{"formula": "Ga2Al2SbAs3", "sg": "P-4m2, No. 115", "case": "silicon dopant on an antimony site (Si_Sb), 1 out of 4", "xc": "PBEsol", "remark": "doubtful", "total magnetic moment per cell [μB]": 0.260, "maximum spin magnetic moment on a single atom [μB]": 0.045}
{"formula": "(100)-oriented NiCu5 surface", "sg": "C2/m, No. 12", "case": "11.4 Å thick film", "xc": "LDA", "remark": "doubtful: it includes the strain energy of another functional's geometry", "surface energy σ [J/m²]": 2.1}
{"formula": "(101)-oriented molybdenum mononitride surface", "sg": "I4/mmm, No. 139", "case": "11.0 Å thick film", "xc": "PBE", "work function φ [eV]": 4.5, "experimental value": "MoN (phase not stated): work function = 5.33 eV (capacitor top electrode material)"}
{"formula": "Li2TaNbO6", "sg": "R3, No. 146", "case": "palladium dopant on a lithium site (Pd_Li) (site 1 of 2), 1 out of 8", "xc": "PBE", "lattice parameter a [Å]": 5.229, "unit-cell parameter c [Å]": 14.04, "⟨d⟩ from the doped site to its 6 NNs [Å]": 2.348, "ΔV_atom/V_atom [%]": 2.126}
{"formula": "(010)-oriented Ga2AlAs3 surface", "sg": "Imm2, No. 44", "case": "18.1 Å thick film", "xc": "r2SCAN", "computed direct band gap [eV]": 1.664}
{"formula": "In3AlGa2S3Se3", "sg": "Cm, No. 8", "case": "two-dimensional crystal, 1-layer-thick film", "xc": "PET-MAD-S 1.6+D3(BJ) (machine-learned potential)", "cleavage energy [J/m²]": 0.3}
{"formula": "rock-salt PbSe", "sg": "Fm-3m", "case": "(110) surface, 6.4 Å film", "xc": "PET-MAD-S 1.6 (machine-learned potential)", "surface energy σ [J/m²]": 0.6}
{"formula": "molybdic anhydride-II", "case": "two-dimensional crystal, 1-layer-thick film", "xc": "rVV10", "computed band gap [eV]": 1.8, "experimental value": "bulk MoO3 (α): band gap = 3.0 eV (approximate, reported values vary from 2.7 to 3.2 eV)"}